First-principles data

MACE-MPA-0 (machine-learned potential) gives rhombohedral Mg$_3$Cu$_2$Se$_5$ (space group #166) an elastic constant C44 of 19.06 GPa, a Poisson's ratio (Hill average) of 0.382, a longitudinal speed of sound in a polycrystal of 4.212 km/s, a transverse speed of sound in a polycrystal of 1.838 km/s and an elastic Debye temperature of 229.5 K.
PET-OMat-S (machine-learned potential) gives rhombohedral MgTiSe$_3$ (space group #148) an elastic constant C44 of 21.77 GPa, a Poisson's ratio (Hill average) of 0.311, a longitudinal speed of sound in a polycrystal of 4.404 km/s, a transverse speed of sound in a polycrystal of 2.306 km/s and an elastic Debye temperature of 271.6 K.
PET-OMat-S (machine-learned potential) predicts that tetragonal NiCuZnAl (space group #99) has an elastic constant C44 of 97.18 GPa and a Poisson's ratio (Hill average) of 0.336.
PBEsol gives rhombohedral KNaLiP (space group #160) an elastic constant C44 of 6.78 GPa, a Poisson's ratio (Hill average) of 0.230, a longitudinal speed of sound in a polycrystal of 4.586 km/s, a transverse speed of sound in a polycrystal of 2.716 km/s and an elastic Debye temperature of 303.1 K.
PET-OMAD-S (machine-learned potential) gives rhombohedral Al$_5$Bi$_2$As$_2$Sb (space group #160) an elastic constant C44 of 23.08 GPa, a Poisson's ratio (Hill average) of 0.295, a longitudinal speed of sound in a polycrystal of 4.093 km/s, a transverse speed of sound in a polycrystal of 2.208 km/s and an elastic Debye temperature of 243.0 K.
PET-MAD-S 1.6 (machine-learned potential) gives Sc3Al2GaN6 (space group P3m1) an elastic constant C44 of 66.22 GPa, a Poisson's ratio (Hill average) of 0.325, a longitudinal speed of sound in a polycrystal of 8.127 km/s, a transverse speed of sound in a polycrystal of 4.139 km/s and an elastic Debye temperature of 594.3 K.
PBEsol gives cubic SrAgRhH$_6$ (space group #216) an elastic constant C44 of 23.39 GPa, a Poisson's ratio (Hill average) of 0.307, a longitudinal speed of sound in a polycrystal of 3.989 km/s, a transverse speed of sound in a polycrystal of 2.105 km/s and an elastic Debye temperature of 324.1 K.
PET-MAD-S 1.6 (machine-learned potential) predicts that LuIn2GaN4 (space group P3m1) has an elastic constant C44 of 41.82 GPa, a Poisson's ratio (Hill average) of 0.335, a longitudinal speed of sound in a polycrystal of 5.303 km/s, a transverse speed of sound in a polycrystal of 2.642 km/s and an elastic Debye temperature of 359.7 K.
PET-OMAD-S (machine-learned potential) predicts that LiAlS2 (space group P-3m1) has an elastic constant C44 of 23.88 GPa, a Poisson's ratio (Hill average) of 0.238, a longitudinal speed of sound in a polycrystal of 6.712 km/s, a transverse speed of sound in a polycrystal of 3.933 km/s and an elastic Debye temperature of 519.8 K.
PET-MAD-S 1.6 (machine-learned potential) gives NbV2C2 (space group R-3m) an elastic constant C44 of 91.28 GPa, a Poisson's ratio (Hill average) of 0.243, a longitudinal speed of sound in a polycrystal of 7.699 km/s, a transverse speed of sound in a polycrystal of 4.484 km/s and an elastic Debye temperature of 663.1 K.
PBEsol predicts that trigonal Cs$_2$CaMnBr$_6$ (space group #164) has an elastic constant C44 of 1.22 GPa, a largest spin moment on one atom of 4.462 μB and a Poisson's ratio (Hill average) of 0.328.
PET-OMAD-S (machine-learned potential) gives tetragonal germanium dioxide (GeO$_2$) (space group #141) an elastic constant C44 of 85.96 GPa, a Poisson's ratio (Hill average) of 0.285, a longitudinal speed of sound in a polycrystal of 7.298 km/s, a transverse speed of sound in a polycrystal of 4.003 km/s and an elastic Debye temperature of 607.1 K. Experimentally, GeO2 (amorphous) has a longitudinal speed of sound of 3510 m/s and a Debye temperature of 309 K (low-temperature limit). Experimentally, GeO2 (amorphous, vitreous) has a Poisson's ratio of 0.19 (77 K). Experimentally, GeO2 (rutile, P42/mnm) has a transverse speed of sound of 4.9 km/s (298 K).
MACE-MPA-0 (machine-learned potential) predicts that rhombohedral SrMgIrGa (space group #160) has an elastic constant C44 of 19.21 GPa, a Poisson's ratio (Hill average) of 0.293, a longitudinal speed of sound in a polycrystal of 3.295 km/s, a transverse speed of sound in a polycrystal of 1.784 km/s and an elastic Debye temperature of 205.7 K.
PET-OMat-S (machine-learned potential) predicts that V5MoN6 (space group P-62m) has an elastic constant C44 of 217.6 GPa, a Poisson's ratio (Hill average) of 0.220, a longitudinal speed of sound in a polycrystal of 9.986 km/s, a transverse speed of sound in a polycrystal of 5.984 km/s and an elastic Debye temperature of 952.4 K.
MACE-MPA-0 (machine-learned potential) predicts that rhombohedral Hf$_2$In$_2$N (space group #166) has an elastic constant C44 of 42.54 GPa, a Poisson's ratio (Hill average) of 0.300, a longitudinal speed of sound in a polycrystal of 4.136 km/s, a transverse speed of sound in a polycrystal of 2.211 km/s and an elastic Debye temperature of 277.9 K.
PET-OMAD-S (machine-learned potential) gives trigonal ordered Ba$_{0.5}$Sr$_{0.5}$CuZn (space group #164) an elastic constant C44 of 13.91 GPa, a Poisson's ratio (Hill average) of 0.332, a longitudinal speed of sound in a polycrystal of 3.365 km/s, a transverse speed of sound in a polycrystal of 1.686 km/s and an elastic Debye temperature of 195.0 K.
r²SCAN predicts that rhombohedral KSc$_2$FeO$_6$ (space group #148) has an elastic constant C44 of 45.38 GPa, a largest spin moment on one atom of 2.380 μB, a Poisson's ratio (Hill average) of 0.278, a longitudinal speed of sound in a polycrystal of 7.101 km/s, a transverse speed of sound in a polycrystal of 3.937 km/s and an elastic Debye temperature of 558.0 K.
PBEsol gives cubic Sr$_2$Rh (space group #225) an elastic constant C44 of 5.32 GPa and a Poisson's ratio (Hill average) of 0.336.
LDA predicts that cubic IrPtSi (space group #216) has an elastic constant C44 of 69.36 GPa, a Poisson's ratio (Hill average) of 0.335, a longitudinal speed of sound in a polycrystal of 5.088 km/s, a transverse speed of sound in a polycrystal of 2.536 km/s and an elastic Debye temperature of 347.2 K.
PET-OMAD-S+D3(BJ) (machine-learned potential) gives Ag4TiTe4 (space group I-42m) an elastic constant C44 of 6.15 GPa, a Poisson's ratio (Hill average) of 0.421, a longitudinal speed of sound in a polycrystal of 3.162 km/s, a transverse speed of sound in a polycrystal of 1.168 km/s and an elastic Debye temperature of 131.6 K.
MACE-MPA-0 (machine-learned potential) gives Zr3C (space group R-3c) an elastic constant C44 of 43.83 GPa, a Poisson's ratio (Hill average) of 0.344, a longitudinal speed of sound in a polycrystal of 5.336 km/s, a transverse speed of sound in a polycrystal of 2.602 km/s and an elastic Debye temperature of 326.9 K.
PBEsol gives rhombohedral B$_2$NP (space group #160) an elastic constant C44 of 174.1 GPa, a Poisson's ratio (Hill average) of 0.185, a Vickers hardness (empirical estimate) of 26.80 GPa, a longitudinal speed of sound in a polycrystal of 12.00 km/s, a transverse speed of sound in a polycrystal of 7.457 km/s and an elastic Debye temperature of 1192 K.
PET-OMAD-S (machine-learned potential) gives Sr2IrH5 (space group I4mm) an elastic constant C44 of 27.02 GPa, a Poisson's ratio (Hill average) of 0.223, a longitudinal speed of sound in a polycrystal of 3.826 km/s, a transverse speed of sound in a polycrystal of 2.285 km/s and an elastic Debye temperature of 317.3 K.
MACE-MPA-0 (machine-learned potential) predicts that trigonal CaScNi$_2$Ga$_2$ (space group #164) has an elastic constant C44 of 28.51 GPa, a Poisson's ratio (Hill average) of 0.272, a longitudinal speed of sound in a polycrystal of 4.662 km/s, a transverse speed of sound in a polycrystal of 2.609 km/s and an elastic Debye temperature of 327.9 K.
SevenNet-l3i5 (machine-learned potential) predicts that Hf3Ru2Pd (space group P4/mmm) has an elastic constant C44 of 29.49 GPa, a Poisson's ratio (Hill average) of 0.433, a longitudinal speed of sound in a polycrystal of 3.932 km/s, a transverse speed of sound in a polycrystal of 1.351 km/s and an elastic Debye temperature of 175.5 K.
PET-OMat-S (machine-learned potential) gives rhombohedral NaAsTe$_2$ (space group #166) an elastic constant C44 of 15.07 GPa, a Poisson's ratio (Hill average) of 0.278, a longitudinal speed of sound in a polycrystal of 3.221 km/s, a transverse speed of sound in a polycrystal of 1.785 km/s and an elastic Debye temperature of 192.1 K.
PBEsol gives tetragonal LiAg$_2$NbS$_4$ (space group #111) an elastic constant C44 of 4.77 GPa, a highest zone-centre vibration of the computed cell of 439.3 cm⁻¹, a Poisson's ratio (Hill average) of 0.279, a longitudinal speed of sound in a polycrystal of 3.174 km/s, a transverse speed of sound in a polycrystal of 1.757 km/s and an elastic Debye temperature of 196.0 K.
PBEsol predicts that IrRhCdIn (space group F-43m) has an elastic constant C44 of 105.9 GPa, a Poisson's ratio (Hill average) of 0.331, a longitudinal speed of sound in a polycrystal of 4.575 km/s, a transverse speed of sound in a polycrystal of 2.300 km/s and an elastic Debye temperature of 303.3 K.
r²SCAN predicts that Y2AgSi (space group Fm-3m) has an elastic constant C44 of 42.11 GPa, a Poisson's ratio (Hill average) of 0.313, a longitudinal speed of sound in a polycrystal of 4.633 km/s, a transverse speed of sound in a polycrystal of 2.417 km/s and an elastic Debye temperature of 284.6 K.
PBEsol gives cubic ordered Mg$_{0.75}$Cd$_{0.25}$O (space group #215) an elastic constant C44 of 61.21 GPa, a Poisson's ratio (Hill average) of 0.355, a longitudinal speed of sound in a polycrystal of 6.399 km/s, a transverse speed of sound in a polycrystal of 3.035 km/s and an elastic Debye temperature of 433.4 K.
GFN1-xTB (tight binding) gives tetragonal ordered AlP$_{0.25}$As$_{0.5}$Sb$_{0.25}$ (space group #82) an elastic constant C44 of 36.30 GPa, a Poisson's ratio (Hill average) of 0.326, a Vickers hardness (empirical estimate) of 4.167 GPa, a longitudinal speed of sound in a polycrystal of 5.292 km/s, a transverse speed of sound in a polycrystal of 2.689 km/s and an elastic Debye temperature of 318.6 K.
GFN1-xTB (tight binding) predicts that tetragonal ordered GaP$_{0.2}$As$_{0.8}$ (space group #82) has an elastic constant C44 of 38.24 GPa, a Poisson's ratio (Hill average) of 0.280, a Vickers hardness (empirical estimate) of 4.579 GPa, a longitudinal speed of sound in a polycrystal of 4.564 km/s, a transverse speed of sound in a polycrystal of 2.524 km/s and an elastic Debye temperature of 291.5 K.